Computed values

When an O atom (bonded to 1 In and 3 Zn; 2.95 Å from the defect) at an O vacancy (charge +2; the missing O was bonded to 4 Zn; nearest metals Zn at 2.1 Å, Zn at 2.6 Å, Zn at 2.8 Å, Zn at 2.9 Å and Ga at 3.5 Å) in a-In–Ga–Zn–O with cation ratio In:Ga:Zn = 1:3:6 is calculated with DFT (r2SCAN) (remark: such values missed their lab check; a learned potential made the glass), the ¹⁷O NMR quadrupolar coupling parameter C_Q is -2.30 MHz and the electric field gradient asymmetry parameter is 0.55.

We ran r2SCAN+rVV10 on the reaction HCl(g) → Cl(surface) + 1/2 H2(g) on clean (2×2) adatom-reconstructed Si(111) surface, with rest atoms, after uptake of 2.6 Cl atoms/nm² (1.53 nm² surface cell) (remark: this method missed its lab check on metals; a rebuilt layer, which a real surface needn't reach) and found that its mean differential reaction energy over the range from zero to this coverage is -1.93 eV.

When a vacancy of C in 3C-SiC [F-43m] (net spin 0 μB at charge +2 and 1 μB at charge +1) is calculated with DFT (r2SCAN) (remark: such values missed their lab check), the reorganisation energy λ for q = +2, starting at the q = +1 equilibrium geometry is 0.56 eV, the Huang–Rhys factor S for relaxation in charge state +2 from the geometry of charge state +1 is 12, the effective phonon frequency ħΩ for charge state +2 in the +2/+1 configuration coordinate diagram is 41 meV, the effective phonon frequency ħΩ for charge state +1 in the +2/+1 configuration coordinate diagram is 38 meV and the emission FWHM at 0 K for hole capture in charge state +1 is 0.40 eV.

When an extra Sb atom in organosilicate glass (SiCOH) with one methyl group to three Si (mean over cells' lowest sites) is calculated with DD-PBE0 on r2SCAN geometries (remark: not checked against measurements; the glass is a bond-switching model), the (+2/+1) CTL above the VBM is 2.96 eV, the (+1/0) CTL above the VBM is 4.85 eV and the (0/-1) CTL above the VBM is 7.45 eV.

When the point defect Zn(Al) in GaAl₃P₄ [P4̄3m] (ordered alloy, under the most favorable growth conditions for the defect, Δμ_Zn = -0.2 eV and Δμ_Al = -1.1 eV relative to the elemental phases) is calculated with r2SCAN with HSE06 band edges (remark: not checked against measurements), the formation energy at the VBM for charge state -1 is 1.39 eV and the defect formation energy at mid-gap is 0.23 eV.

We ran DFT (r2SCAN) on a Zn atom (bonded to 5 O; 3.14 Å from the defect) at interstitial H (charge -1; as H on metal; nearest metals In at 1.8 Å, Zn at 2.7 Å, In at 2.8 Å, Zn at 2.9 Å and Zn at 2.9 Å) in a-InZnO (In:Zn = 1:5) (remark: not checked against measurements; a learned potential made the glass; usually not the lowest form at this charge; includes a lasting rearrangement of the glass; without the cell's charged background, about 0.2 eV higher per unit of positive charge; with the core hole its sign may differ) and found that its Zn 1s BE shift (initial state only) vs. mean Zn BE of the defect-free film is 0.29 eV and its change in the atom's initial-state Zn 1s binding energy on introducing the defect is 0.01 eV.

When a Ga atom (bonded to 4 O; 2.99 Å from the defect) at an O vacancy holding one H (charge -1; as H on metal; the missing O was bonded to 2 Ga and 1 Zn; nearest metals Zn at 1.8 Å, Ga at 1.8 Å, Ga at 2.4 Å, Ga at 3.0 Å and Ga at 3.2 Å) in a-GaZnO (Ga:Zn = 2:1) is calculated with HSE06 on r2SCAN geometries (remark: such values missed their lab check; a learned potential made the glass; it may ionize in a larger cell; metals trap two of the electrons), the gallium-71 quadrupolar coupling C_Q is 14.4 MHz.

When the reaction Ti(CH3)2Cp2(g) + 1/2 Si2Cl6(g) + 11/2 H2(g) → TiSi(s) + 6 C2H4(g) + 3 HCl(g) is calculated with rev-vdW-DF2 (remark: this method missed its lab check, putting depositions too far uphill), the reaction energy without zero-point or thermal corrections is 3.29 eV, the reaction free energy ΔG(T = 200 °C, p_i = 1 bar for each gas) is 1.56 eV, the reaction free energy ΔG(T = 300 °C, p_i = 1 bar for each gas) is 1.11 eV and the reaction free energy ΔG(T = 400 °C, p_i = 1 bar for each gas) is 0.68 eV.

When the reaction SiF3CH3* → CH3* + SiF3* on Si/Ti-terminated C54-TiSi2(131) (axes a < b < c) is calculated with RPBE//rev-vdW-DF2 (remark: DFT didn't follow the whole path), the activation energy from the adsorbed reactant is 1.45 eV and the transition-state energy relative to the gas-phase reactant is 1.26 eV.

We ran r2SCAN with semicore states on the 108 O atoms in a-InGaO (In:Ga = 2:1) (quenched sample no. 5, free of defects) (remark: such values missed their lab check; a learned potential made the glass) and found that its mean absolute ¹⁷O quadrupolar coupling constant C_Q over all sites is 3.42 MHz, its mean absolute value of C_Q (e²qQ/h) for ¹⁷O at the 47 sites bound to 3 metal centres is 4.78 MHz and its mean absolute value of C_Q (e²qQ/h) for ¹⁷O at the 61 sites bound to 4 metal centres is 2.37 MHz.

We ran DFT (r2SCAN) on an In atom (bonded to 6 O; to 5 O without the defect; 3.18 Å from the defect) at interstitial H (charge -1; as a hydroxyl; nearest metals In at 2.6 Å, In at 2.7 Å, In at 3.2 Å, In at 3.2 Å and In at 3.4 Å) in amorphous In-Zn oxide (In:Zn = 1:1) (remark: such values missed their lab check, which had only other elements; a learned potential made the glass; it may ionize in a larger cell; metals trap two of the electrons, and in HSE06 such forms are almost never as stable as charge +1; the sign means little, as η is near 1) and found that its QCC C_Q for In-115 is -299 MHz and its electric field gradient asymmetry parameter is 0.92.

When C interstitial near the nitrided SiO₂/4H-SiC interface on the polar faces (5.6 Å into the amorphous SiO2 from interface 1, the Si face, (0001), of 4H-SiC against nitrided SiO2, bonded to 1 O + 1 Si at charge +2, bonded to 1 O + 2 Si at charge -1) is calculated with hybrid DFT (HSE06) (remark: one site in one model), the total spin magnetic moment (q = 0) is 0.00 μ_B, the C–O bond length, the shortest bond of the C atom, in charge state 0 is 1.221 Å and the partial charge of the carbon atom from intrinsic atomic orbitals, charge state 0 is -0.19 e.